First-principles data

Crystal & System & Method & Remark & Result \\
\hline
amorphous Al$_{2}$O$_{3}$ with 7.2×10¹⁴ OH/cm² & reaction [C4H10O3P]* + Ru(tmm)(CO)3 → [C4H10O3P]Ru(tmm)(CO)2* + CO (Ru(tmm)(CO)3 = tricarbonyl(trimethylenemethane)ruthenium) at a full inhibitor layer of butylphosphonic acid (bound by BuPO3H2 + OH* → PC4H10O3* + H2O; 5.4 per nm²), 1.11 nm² cell, gas at 10 Pa & transition-state theory on optB88-vdW//r2SCAN+rVV10 & not checked against measurements; from a constrained structure, not a true saddle; one patch of a glass that a learned potential made; the final products' energy is unknown; the reference layer relaxed to a lower form; the slab has a lower form; with estimated vibrations & base-10 logarithm of the per-site net rate in s⁻¹ at 150 °C, assuming no competing reactions -39.0; base-10 logarithm of the per-site net rate in s⁻¹ at 250 °C, assuming no competing reactions -31.9; base-10 logarithm of the per-site net rate in s⁻¹ at 350 °C, assuming no competing reactions -27.0 \\
amorphous Si3N4 with 4.3 NH2 and 4.3 NH per nm² & reaction N-H* + HfCp2Me2 → N-Hf(C5H5)2Me* + CH4 (HfCp2Me2 = bis(cyclopentadienyl)dimethylhafnium) at a full inhibitor layer of acetic acid (bound by AcOH + NH2* → C2H3O2* + NH3; 4.3 per nm²), 1.16 nm² cell, gas at 10 Pa & transition-state theory on optB88-vdW//r2SCAN+rVV10 & not checked against measurements; from a constrained structure, not a true saddle; its edge-sharing tetrahedra may be unusually reactive; one patch of a glass that a learned potential made; the slab has a lower form; with estimated vibrations & base-10 logarithm of the per-site net rate in s⁻¹ at 150 °C, assuming no competing reactions -13.6; base-10 logarithm of the per-site net rate in s⁻¹ at 250 °C, assuming no competing reactions -11.6; base-10 logarithm of the per-site net rate in s⁻¹ at 350 °C, assuming no competing reactions -10.2 \\
clean a-HfO$_{2}$ surface & reaction SiMe3(NMe2) → SiMe3* + NMe2* (SiMe3(NMe2) = (dimethylamino)trimethylsilane), 1.19 nm² cell, gas at 10 Pa & transition-state theory on rev-vdW-DF2//r2SCAN+rVV10 & this method missed its lab check on sticking probabilities; a lower path may exist; one patch of a glass that a learned potential made & base-10 logarithm of the per-site net rate in s⁻¹ at 150 °C, assuming no competing reactions 0.8; base-10 logarithm of the per-site net rate in s⁻¹ at 250 °C, assuming no competing reactions 1.5; base-10 logarithm of the per-site net rate in s⁻¹ at 350 °C, assuming no competing reactions 0.7; base-10 logarithm of the per-site net rate in s⁻¹ at 450 °C, assuming no competing reactions 0.1 \\
amorphous SiO$_{2}$ with 4.1×10¹⁴ OH/cm² & reaction O-H* + Ru(tmm)(CO)3 → O-Ru(CO)3(tmm·H)* (Ru(tmm)(CO)3 = tricarbonyl(trimethylenemethane)ruthenium) at a full inhibitor layer of (3-aminopropyl)triethoxysilane (bound by APTES + H* → SiC7H18NO2* + C2H6O; 1.4 per nm²), less one molecule per cell,, 1.45 nm² cell, gas at 10 Pa & transition-state theory on ωB97M-V//r2SCAN+rVV10 & not checked against measurements; from a constrained structure, not a true saddle; one patch of a glass that a learned potential made; the product can fall back, so it assumes a further step that takes 1 s; the slab has a lower form; with estimated vibrations & base-10 logarithm of the per-site net rate in s⁻¹ at 150 °C, assuming no competing reactions -10.6; base-10 logarithm of the per-site net rate in s⁻¹ at 250 °C, assuming no competing reactions -8.9; base-10 logarithm of the per-site net rate in s⁻¹ at 350 °C, assuming no competing reactions -7.9 \\